With DFT (PBEsol), we obtain for a neutral Sc-on-Y antisite defect in Y₂Sc₂AlN₅ [R3̄m, #166] (30-atom cell, from the pure elements) a formation energy of -0.60 eV.

With DFT (PBE), we obtain for neutral N in an interstitial position in ordered Ba₀.₇₅Sr₀.₂₅ [P6₃/mmc, #194] (24-atom cell, Sr-rich) (remark: doubtful: it includes the strain energy of another functional's geometry) a formation energy of -2.07 eV.

Calculations on a neutral Si vacancy (site 2 of 2) in GeSi5N8 [I-4] (28-atom cell, from the pure elements) with PET-OMat-S (machine-learned potential) yield a formation energy of 9.72 eV.

Calculations on a neutral native Ba interstitial in Ba₃P₄ [Cc, #9] (28-atom cell, P-rich) with r2SCAN meta-GGA yield a formation energy of 4.15 eV.

With PET-MAD-S 1.6+D3(BJ) (machine-learned potential), we obtain for a neutral Sn-on-Zn antisite defect in kesterite copper zinc tin sulfide (32-atom cell, from the pure elements) a formation energy of 2.44 eV.

Calculations on a neutral C monovacancy in Hf₂CN [P3̄m1, #164] (36-atom cell, from the pure elements) with DFT (PBE) (remark: doubtful: it includes the strain energy of another functional's geometry) yield a formation energy of 0.92 eV.

With r2SCAN meta-GGA, we obtain for a neutral N monovacancy in TiHf₂C₂N [I4mm, #107] (30-atom cell, from the pure elements) (remark: doubtful) a formation energy of 3.90 eV.

Calculations on a neutral Ca interstitial in CaMg14Nb [P-6m2] (48-atom cell, from the pure elements) with PET-MAD-S 1.6 (machine-learned potential) yield a formation energy of 1.14 eV.